{"formula": "tetragonal Au2LaSi2", "sg": "I4/mmm", "case": "at the r2SCAN equilibrium geometry", "xc": "LAK + Boltzmann transport with a constant mean free path", "remark": "the same calculation in r2SCAN missed its lab check", "ordinary Hall coefficient for B ∥ a and ω_cτ ≪ 1 at 295 K (R_H < 0 for electrons) [×10⁻¹⁰ m³/C]": 4.29, "weak-field ordinary Hall constant at 295 K for a c-axis field (positive if hole-like) [×10⁻¹⁰ m³/C]": 1.88, "295 K ordinary Hall coeff. (low field, avg. over directions, − for electrons, + for holes) [×10⁻¹⁰ m³/C]": 3.49}
{"formula": "Ru(0001) slab with an ordered (2×2) overlayer of O adatoms in threefold hcp positions (¼ monolayer)", "case": "surface Ru atom (bonded to O and 9 Ru, and to 2 C and Ru of the adsorbate; 1.0 Å below the adsorbate-free surface's top heavy atom; one of 3 alike) beside intact adsorbed tricarbonyl(2,3-dimethylbutadiene)ruthenium, adsorption density 0.99 nm⁻²", "xc": "r²SCAN on r²SCAN+rVV10 geometries", "remark": "at best metastable, as a reacted form is lower", "net Bader charge of the ruthenium atom in the ground state [e]": 0.35, "Ru Bader charge (core-hole state, incl. hole charge) [e]": 0.03}